Calculated properties

[DFT-r2SCAN] amorphous InGaZnO4 of low density (5.24 g/cm³), In atom (bonded to 5 O; 3.63 Å from the defect) at interstitial H (charge -1; as H on metal; nearest metals Zn at 1.7 Å, Zn at 1.8 Å, Ga at 3.3 Å, In at 3.5 Å and In at 3.6 Å) (remark: not checked against measurements; a learned potential made the glass; usually not the lowest form at this charge; includes a lasting rearrangement of the glass; without the cell's charged background, about 0.2 eV higher per unit of positive charge; with the core hole its sign may differ): In 1s binding energy shift in the initial-state approximation, relative to the In mean in the pristine film = 0.80 eV, initial-state In 1s core-level binding energy shift relative to the same atom in the defect-free structure = 0.78 eV
[DFT-r2SCAN] amorphous In-Ga-Zn-O (In:Ga:Zn = 4:1:1), In atom (bonded to 5 O and 1 H; to 6 O without the defect; 2.13 Å from the defect) at an O vacancy holding two H (charge 0; as two H on metals; the missing O was bonded to 2 In, 1 Ga and 1 Zn; nearest metals Ga at 2.0 Å, In at 2.4 Å, Zn at 2.4 Å, In at 2.5 Å and In at 3.2 Å) (remark: not checked against measurements; a learned potential made the glass; with the core hole its sign may differ): In 1s binding energy shift in the initial-state approximation, relative to the In mean in the pristine film = -0.07 eV, initial-state In 1s core-level binding energy shift relative to the same atom in the defect-free structure = 0.34 eV
[DFT-r2SCAN] amorphous oxide of In and Ga in the atomic ratio 1:5, In atom (bonded to 5 O; 2.75 Å from the defect) at interstitial H (charge +1; as a hydroxyl; nearest metals Ga at 2.4 Å, Ga at 2.5 Å, In at 2.7 Å, Ga at 2.8 Å and Ga at 3.0 Å) (remark: not checked against measurements; a learned potential made the glass; without the cell's charged background, about 0.2 eV higher per unit of positive charge; with the core hole its sign may differ): In 1s binding energy shift in the initial-state approximation, relative to the In mean in the pristine film = 0.07 eV, initial-state In 1s core-level binding energy shift relative to the same atom in the defect-free structure = 0.34 eV
[DFT-r2SCAN] amorphous In-Ga-Zn-O (In:Ga:Zn = 2:1:2), In atom (bonded to 6 O; to 5 O without the defect; 2.71 Å from the defect) at interstitial H (charge -1; as a hydroxyl; nearest metals Zn at 2.6 Å, In at 2.7 Å, In at 2.7 Å, In at 2.8 Å and Zn at 3.0 Å) (remark: not checked against measurements; a learned potential made the glass; metals trap two of the electrons, and in HSE06 such forms are almost never as stable as charge +1; includes a lasting rearrangement of the glass; without the cell's charged background, about 0.2 eV higher per unit of positive charge; with the core hole its sign may differ): In 1s binding energy shift in the initial-state approximation, relative to the In mean in the pristine film = -0.34 eV, initial-state In 1s core-level binding energy shift relative to the same atom in the defect-free structure = -0.55 eV
[DFT-r2SCAN] amorphous In-Ga-Zn-O (In:Ga:Zn = 10:1:1), In atom (bonded to 6 O; 2.66 Å from the defect) at interstitial H (charge -1; as a hydroxyl; nearest metals In at 2.6 Å, Ga at 2.7 Å, In at 2.7 Å, In at 2.7 Å and In at 2.8 Å) (remark: not checked against measurements; a learned potential made the glass; it may ionize in a larger cell; metals trap two of the electrons, and in HSE06 such forms are almost never as stable as charge +1; without the cell's charged background, about 0.2 eV higher per unit of positive charge; with the core hole its sign may differ): In 1s binding energy shift in the initial-state approximation, relative to the In mean in the pristine film = 0.14 eV, initial-state In 1s core-level binding energy shift relative to the same atom in the defect-free structure = -0.10 eV
[DFT-r2SCAN] amorphous In-Ga-Zn oxide (In:Ga:Zn = 4:2:3), In atom (bonded to 4 O and 2 H; to 5 O without the defect; 1.89 Å from the defect) at an O vacancy holding two H (charge 0; as two H on metals; the missing O was bonded to 3 In; nearest metals In at 1.9 Å, In at 2.2 Å, In at 2.3 Å, Zn at 2.9 Å and Zn at 3.2 Å) (remark: not checked against measurements; a learned potential made the glass; with the core hole its sign may differ): In 1s binding energy shift in the initial-state approximation, relative to the In mean in the pristine film = 0.78 eV, initial-state In 1s core-level binding energy shift relative to the same atom in the defect-free structure = 0.38 eV
[DFT-r2SCAN] amorphous oxide of In and Ga in the atomic ratio 3:1, In atom (bonded to 5 O; 3.88 Å from the defect) at an O vacancy holding one H (charge +1; as H on metal; the missing O was bonded to 3 In; nearest metals In at 2.0 Å, In at 2.1 Å, In at 2.2 Å, In at 3.7 Å and In at 3.7 Å) (remark: not checked against measurements; a learned potential made the glass; without the cell's charged background, about 0.2 eV higher per unit of positive charge; with the core hole its sign may differ): In 1s binding energy shift in the initial-state approximation, relative to the In mean in the pristine film = 0.19 eV, initial-state In 1s core-level binding energy shift relative to the same atom in the defect-free structure = 0.14 eV
[DFT-r2SCAN] amorphous In2O3, In atom (bonded to 4 O; 2.87 Å from the defect) at an O vacancy (charge 0; the missing O was bonded to 4 In; nearest metals In at 1.8 Å, In at 2.2 Å, In at 2.9 Å, In at 3.0 Å and In at 3.1 Å) (remark: not checked against measurements; a learned potential made the glass; it may ionize in a larger cell; includes a lasting rearrangement of the glass; with the core hole its sign may differ): In 1s binding energy shift in the initial-state approximation, relative to the In mean in the pristine film = 0.10 eV, initial-state In 1s core-level binding energy shift relative to the same atom in the defect-free structure = -0.23 eV
[DFT-r2SCAN] amorphous In-Ga-Zn-O (In:Ga:Zn = 2:1:1), In atom (bonded to 5 O; 3.83 Å from the defect) at interstitial H (charge -1; as H on metal; nearest metals In at 1.7 Å, Zn at 2.3 Å, Ga at 3.0 Å, In at 3.4 Å and In at 3.4 Å) (remark: not checked against measurements; a learned potential made the glass; usually not the lowest form at this charge; without the cell's charged background, about 0.2 eV higher per unit of positive charge; with the core hole its sign may differ): In 1s binding energy shift in the initial-state approximation, relative to the In mean in the pristine film = -0.01 eV, initial-state In 1s core-level binding energy shift relative to the same atom in the defect-free structure = -0.22 eV
[DFT-r2SCAN] amorphous oxide of In and Ga in the atomic ratio 1:1, In atom (bonded to 5 O; 3.76 Å from the defect) at an O vacancy holding two H (charge +2; as one H on metal and a hydroxyl; the missing O was bonded to 1 In and 2 Ga; nearest metals Ga at 1.8 Å, Ga at 1.9 Å, In at 2.4 Å, Ga at 3.4 Å and In at 3.8 Å) (remark: not checked against measurements; a learned potential made the glass; without the cell's charged background, about 0.2 eV higher per unit of positive charge; with the core hole its sign may differ): In 1s binding energy shift in the initial-state approximation, relative to the In mean in the pristine film = 0.49 eV, initial-state In 1s core-level binding energy shift relative to the same atom in the defect-free structure = 0.06 eV
[DFT-r2SCAN] amorphous In-Ga-Zn-O (In:Ga:Zn = 3:1:2), In atom (bonded to 4 O; 3.97 Å from the defect) at interstitial H (charge -1; as H on metal; nearest metals Zn at 1.8 Å, In at 1.8 Å, Ga at 2.3 Å, Zn at 2.6 Å and In at 3.5 Å) (remark: not checked against measurements; a learned potential made the glass; usually not the lowest form at this charge; without the cell's charged background, about 0.2 eV higher per unit of positive charge; with the core hole its sign may differ): In 1s binding energy shift in the initial-state approximation, relative to the In mean in the pristine film = 0.23 eV, initial-state In 1s core-level binding energy shift relative to the same atom in the defect-free structure = -0.14 eV
[DFT-r2SCAN] amorphous In-Ga-Zn-O (In:Ga:Zn = 1:1:4), In atom (bonded to 5 O; 2.87 Å from the defect) at interstitial H (charge -1; as H on metal; nearest metals Zn at 1.6 Å, Zn at 1.8 Å, In at 2.9 Å, Zn at 3.0 Å and In at 3.3 Å) (remark: not checked against measurements; a learned potential made the glass; usually not the lowest form at this charge; without the cell's charged background, about 0.2 eV higher per unit of positive charge; with the core hole its sign may differ): In 1s binding energy shift in the initial-state approximation, relative to the In mean in the pristine film = -0.30 eV, initial-state In 1s core-level binding energy shift relative to the same atom in the defect-free structure = 0.12 eV
[DFT-r2SCAN] amorphous In-Ga-Zn oxide (In:Ga:Zn = 2:2:1), In atom (bonded to 6 O; 2.60 Å from the defect) at interstitial H (charge -1; as a hydroxyl; nearest metals Ga at 2.3 Å, In at 2.6 Å, In at 2.7 Å, Ga at 2.7 Å and In at 2.9 Å) (remark: not checked against measurements; a learned potential made the glass; the structure isn't a minimum in HSE06; metals trap two of the electrons, and in HSE06 such forms are almost never as stable as charge +1; without the cell's charged background, about 0.2 eV higher per unit of positive charge; with the core hole its sign may differ): In 1s binding energy shift in the initial-state approximation, relative to the In mean in the pristine film = -0.24 eV, initial-state In 1s core-level binding energy shift relative to the same atom in the defect-free structure = -0.22 eV
[DFT-r2SCAN] amorphous In-Ga-Zn-O (In:Ga:Zn = 3:1:1), In atom (bonded to 5 O; 3.87 Å from the defect) at an O vacancy (charge +2; the missing O was bonded to 3 In; nearest metals In at 2.6 Å, In at 2.6 Å, In at 2.7 Å, In at 3.1 Å and In at 3.5 Å) (remark: not checked against measurements; a learned potential made the glass; without the cell's charged background, about 0.2 eV higher per unit of positive charge; with the core hole its sign may differ): In 1s binding energy shift in the initial-state approximation, relative to the In mean in the pristine film = -0.06 eV, initial-state In 1s core-level binding energy shift relative to the same atom in the defect-free structure = -0.03 eV
[DFT-r2SCAN] amorphous In-Ga-Zn-O (In:Ga:Zn = 2:3:1), In atom (bonded to 6 O; 3.88 Å from the defect) at an O vacancy (charge +2; the missing O was bonded to 2 Ga and 1 Zn; nearest metals Zn at 1.6 Å, Ga at 2.4 Å, Ga at 2.7 Å, Zn at 3.5 Å and Ga at 3.5 Å) (remark: not checked against measurements; a learned potential made the glass; without the cell's charged background, about 0.2 eV higher per unit of positive charge; with the core hole its sign may differ): In 1s binding energy shift in the initial-state approximation, relative to the In mean in the pristine film = 0.17 eV, initial-state In 1s core-level binding energy shift relative to the same atom in the defect-free structure = 0.34 eV
[DFT-r2SCAN] amorphous oxide of In and Zn in the atomic ratio 5:1, In atom (bonded to 5 O; to 6 O without the defect; 2.62 Å from the defect) at an O vacancy holding one H (charge +1; as H on metal; the missing O was bonded to 4 In and 1 Zn; nearest metals Zn at 1.9 Å, In at 2.4 Å, In at 2.6 Å, In at 2.8 Å and In at 2.8 Å) (remark: not checked against measurements; a learned potential made the glass; without the cell's charged background, about 0.2 eV higher per unit of positive charge; with the core hole its sign may differ): In 1s binding energy shift in the initial-state approximation, relative to the In mean in the pristine film = 0.22 eV, initial-state In 1s core-level binding energy shift relative to the same atom in the defect-free structure = 0.39 eV
[DFT-r2SCAN] amorphous In-Ga-Zn-O (In:Ga:Zn = 5:1:3), In atom (bonded to 5 O; to 6 O without the defect; 2.42 Å from the defect) at an O vacancy (charge 0; the missing O was bonded to 2 In and 2 Zn; nearest metals Zn at 1.7 Å, Zn at 1.8 Å, In at 2.4 Å, In at 2.7 Å and Zn at 2.7 Å) (remark: not checked against measurements; a learned potential made the glass; with the core hole its sign may differ): In 1s binding energy shift in the initial-state approximation, relative to the In mean in the pristine film = 0.09 eV, initial-state In 1s core-level binding energy shift relative to the same atom in the defect-free structure = 0.29 eV
[DFT-r2SCAN] amorphous oxide of In and Zn in the atomic ratio 1:1, In atom (bonded to 6 O; 2.80 Å from the defect) at interstitial H (charge -1; as H on metal; nearest metals Zn at 1.6 Å, Zn at 1.8 Å, In at 2.6 Å, In at 2.8 Å and Zn at 3.2 Å) (remark: not checked against measurements; a learned potential made the glass; usually not the lowest form at this charge; includes a lasting rearrangement of the glass; without the cell's charged background, about 0.2 eV higher per unit of positive charge; with the core hole its sign may differ): In 1s binding energy shift in the initial-state approximation, relative to the In mean in the pristine film = -0.51 eV, initial-state In 1s core-level binding energy shift relative to the same atom in the defect-free structure = 0.12 eV
[DFT-r2SCAN] amorphous In-Ga-Zn oxide (In:Ga:Zn = 1:1:2), In atom (bonded to 6 O; 3.66 Å from the defect) at an O vacancy holding two H (charge 0; as two H on metals; the missing O was bonded to 1 In, 1 Ga and 2 Zn; nearest metals In at 1.9 Å, Zn at 2.4 Å, Zn at 2.4 Å, Ga at 2.7 Å and Zn at 3.4 Å) (remark: not checked against measurements; a learned potential made the glass; includes a lasting rearrangement of the glass; with the core hole its sign may differ): In 1s binding energy shift in the initial-state approximation, relative to the In mean in the pristine film = -0.17 eV, initial-state In 1s core-level binding energy shift relative to the same atom in the defect-free structure = 0.07 eV
[DFT-r2SCAN] amorphous In-Ga-Zn-O (In:Ga:Zn = 2:1:3), In atom (with a share of the trapped electrons; neighbours O at 2.20, 2.28 and 2.34 Å; nearest metal Ga at 3.21 Å; 1.92 Å from the defect) at an O vacancy (charge 0; the missing O was bonded to 2 In, 1 Ga and 1 Zn; nearest metals In at 1.9 Å, In at 2.2 Å, Ga at 2.4 Å, Zn at 3.0 Å and Zn at 3.4 Å) (remark: not checked against measurements; a learned potential made the glass; includes a lasting rearrangement of the glass; with the core hole its sign may differ): In 1s binding energy shift in the initial-state approximation, relative to the In mean in the pristine film = 0.36 eV, initial-state In 1s core-level binding energy shift relative to the same atom in the defect-free structure = 0.05 eV